Computed values

formula; symmetry; functional; result; experiment
vanadium manganese boride (VMnB3); Cmcm; r2SCAN; "quadrupole coupling size (Mn) 8.62 MHz; highest NQR line (Mn) 2.48 MHz"; -
LaFe3Al9; C2/m; r2SCAN; "field gradient Vzz (La) 8.60 ×10²¹ V/m²; field gradient's asymmetry (La) 0.71; quadrupole coupling size (La) 42.8 MHz; highest NQR line (La) 8.68 MHz"; -
quartz-type BPO4; P3121; r2SCAN + spin-orbit coupling; "valence spin splitting 0.00 meV; conduction spin splitting 0.00 meV"; -
monosodium phosphate; P21/c; r2SCAN; formation energy -1.9 eV per atom; formation enthalpy = -1536.8 kJ/mol (298 K)
rubidium thallium uranium chloride (Rb2TlUCl8); P2/m; HSE06; calculated band gap 1.4 eV; -
palladium tin telluride (Pd6Sn2Te); P-62m; r2SCAN; "permittivity at 633 nm (ε1) -5.8; permittivity at 633 nm (ε2) 15"; -
CeZnSbO; P4/nmm; r2SCAN; "nearest neighbours (Ce–O) 2.38 Å; nearest neighbours (Zn–Sb) 2.71 Å"; -
copper tantalum vanadium sulfide (CuTaVS4); Imma; r2SCAN; "shear modulus 39.3 GPa; Young's modulus 104 GPa; Poisson ratio 0.32; density 5.62 g/cm³; hydrostatic bulk modulus 97.9 GPa; universal anisotropy index 0.10"; -
Au2AlSn2 intermetallic; Cmc21; r2SCAN; "nearest neighbours (Au–Al) 2.62 Å; nearest neighbours (Au–Sn) 2.76 Å"; -
KScSeS; R3m; r2SCAN + spin-orbit coupling; r2SCAN gap with the coupling 1.74 eV; -
Pr2Co15Ga2 intermetallic; R-3m; r2SCAN; "resistivity times mean free path along worst axis 19.1 ×10⁻¹⁶ Ω m²; spin polarisation of current 58 %"; -
Na2AgGdBr6; C2; r2SCAN+rVV10; "other spins edge below the valence band top 0.02 eV; other spins edge above the conduction band bottom 0.97 eV"; -